Simulation summary

crystal & symmetry & theory & formation energy [eV/atom] \\
\hline
trigonal TiNb₂N₃ & No. 164 & SevenNet-l3i5 (machine-learned potential) & -1.21 \\